DFT results

Crystal	Space group	Case	Theory	Remark	Result
TiNiIn	P-62m, no. 189	-	PBEsol	-	density of states within about 0.4 eV of the Fermi energy 0.731 states/eV per atom; G_VRH 51.42 GPa; Hill-averaged Young's modulus 137.4 GPa; C11 209.2 GPa; C12 114.1 GPa; C13 123.1 GPa
TiAgZnIn	Cmm2	-	WC	-	density of states within about 0.4 eV of the Fermi energy 0.580 states/eV per atom
AuGeSb	P2₁3, no. 198	on the lattice of AuSnSb	PBEsol	-	density of states within about 0.4 eV of the Fermi energy 0.474 states/eV per atom
SbTe3Se2	Pm	-	r²SCAN	-	density of states within about 0.4 eV of the Fermi energy 0.395 states/eV per atom; frequency of the highest optical mode at Γ in the computed cell 188.9 cm-1
In₂CuGa₃O₆	C2/m, no. 12	-1.5% biaxial strain in the (001) plane	PBEsol	-	density of states within about 0.4 eV of the Fermi energy 0.214 states/eV per atom; total energy per atom referenced to zero strain 5.269 meV/atom; mean biaxial stress (tension positive) -4.742 GPa
Zr₃TiTe₈	R-3m, no. 166	-	r²SCAN+D3(BJ)	doubtful	density of states within about 0.4 eV of the Fermi energy 0.293 states/eV per atom
InGaAlBSb4	Pm	-	LAK	-	density of states within about 0.4 eV of the Fermi energy 0.051 states/eV per atom
ZrTi₂SnS₈	P2/m, no. 10	-	LDA	-	density of states within about 0.4 eV of the Fermi energy 0.181 states/eV per atom
HfSnTe₄	P-1, no. 2	-	BEEF-vdW	-	density of states within about 0.4 eV of the Fermi energy 0.461 states/eV per atom
Rb2AgTeH	P4/mmm	-	PBEsol	-	density of states within about 0.4 eV of the Fermi energy 0.195 states/eV per atom
In7N3Sb4	R3	at 6 GPa	PBEsol	-	density of states within about 0.4 eV of the Fermi energy 0.187 states/eV per atom
Y₆Zn₃AlGa₂	Immm, no. 71	+3.6% uniaxial strain along [001]	LDA	-	density of states within about 0.4 eV of the Fermi energy 0.678 states/eV per atom
Ca6Ni3Pd2Rh	Immm	-	WC	-	density of states within about 0.4 eV of the Fermi energy 0.547 states/eV per atom
Pt₃RhCu₂Al₆	I4mm, no. 107	-2% biaxial strain in the (001) plane	PBEsol	-	density of states within about 0.4 eV of the Fermi energy 0.357 states/eV per atom; total energy per atom referenced to zero strain 5.278 meV/atom; mean biaxial stress (tension positive) -2.395 GPa
Y₃LuO	Pm-3m, no. 221	-	HSEsol	-	density of states within about 0.4 eV of the Fermi energy 0.944 states/eV per atom; frequency of the highest optical mode at Γ in the computed cell 279.4 cm-1
cubic perovskite BaNbO₃	Pm-3m, no. 221	-	TM	-	density of states within about 0.4 eV of the Fermi energy 0.258 states/eV per atom
AuAgIn₄	P4/mmm, no. 123	-	r²SCAN	-	density of states within about 0.4 eV of the Fermi energy 0.322 states/eV per atom; frequency of the highest optical mode at Γ in the computed cell 153.4 cm-1
MgLa₂TlN	P4/mmm, no. 123	-	optPBE-vdW	-	density of states within about 0.4 eV of the Fermi energy 0.474 states/eV per atom
Ca₂La₂Ru	P4/mmm, no. 123	-	HSE06	-	density of states within about 0.4 eV of the Fermi energy 0.746 states/eV per atom
distorted 1T-niobium ditelluride	-	-	rVV10	-	density of states within about 0.4 eV of the Fermi energy 0.461 states/eV per atom
CeFeCoP2	I-4m2	-	r²SCAN	-	density of states within about 0.4 eV of the Fermi energy 1.953 states/eV per atom; frequency of the highest optical mode at Γ in the computed cell 424.1 cm-1
Ca3Y2LuRh6	Cmmm	-	r²SCAN+D3(BJ)-ATM	-	density of states within about 0.4 eV of the Fermi energy 0.371 states/eV per atom; mixing energy relative to CaYRh₂ and CaLuRh₂ in the P4/mmm structure 1.686 meV/atom
Nb₅Ge	P2/m, no. 10	-	WC	-	density of states within about 0.4 eV of the Fermi energy 0.868 states/eV per atom
Ag₂CdSe₄	I4₁/a, no. 88	at 4 GPa	r²SCAN	doubtful: the cell's symmetry or starting geometry may have kept it from a lower structure	density of states within about 0.4 eV of the Fermi energy 0.314 states/eV per atom
Sn₅GeSi₃C₃	Cm, no. 8	-1% biaxial strain in the (010) plane	PBEsol	-	density of states within about 0.4 eV of the Fermi energy 0.129 states/eV per atom; total energy per atom referenced to zero strain 2.340 meV/atom; mean biaxial stress (tension positive) -1.883 GPa
Sc2HfAlC	P4/mmm	-	rSCAN	-	density of states within about 0.4 eV of the Fermi energy 0.379 states/eV per atom
IrWO₄	I4₁md, no. 109	-	PBEsol	doubtful: two programs disagree under PBEsol	density of states within about 0.4 eV of the Fermi energy 0.341 states/eV per atom; largest atomic spin magnetic moment 0.509 μ_B
TaIn2	P4/mmm	-	LDA	-	density of states within about 0.4 eV of the Fermi energy 0.412 states/eV per atom
SrMg₄	Fmmm, no. 69	-	r²SCAN	-	density of states within about 0.4 eV of the Fermi energy 0.600 states/eV per atom; frequency of the highest optical mode at Γ in the computed cell 273.2 cm-1
CaYRh₄	F-43m, no. 216	-	PBEsol	-	density of states within about 0.4 eV of the Fermi energy 0.857 states/eV per atom; G_VRH 65.66 GPa; Hill-averaged Young's modulus 173.0 GPa; C11 225.5 GPa; C12 124.7 GPa; C44 78.32 GPa
Sc₃Pt₂Ga	Immm, no. 71	-	PBEsol	-	density of states within about 0.4 eV of the Fermi energy 0.563 states/eV per atom; frequency of the highest optical mode at Γ in the computed cell 315.0 cm-1
HfZrGe2	Pm	-	rev-vdW-DF2	-	density of states within about 0.4 eV of the Fermi energy 0.369 states/eV per atom